Ta₂MoCo in Fm3̄m, No. 225
functional: PBE
density of states within about 0.4 eV of the Fermi level: 0.697 states/eV per atom
spin polarisation near the Fermi level: 29.36 %
largest spin moment on one atom: 0.972 μB

Rh2SiGe in Pmc21, 1 + 1 superlattice
functional: PBEsol
density of states within about 0.4 eV of the Fermi level: 0.376 states/eV per atom

La₂PbSn₅ in Pmmm, No. 47
functional: PBE
remark: doubtful
density of states within about 0.4 eV of the Fermi level: 0.576 states/eV per atom

VW in P4/mmm, No. 123, 3/3 SL
functional: LDA
density of states within about 0.4 eV of the Fermi level: 0.844 states/eV per atom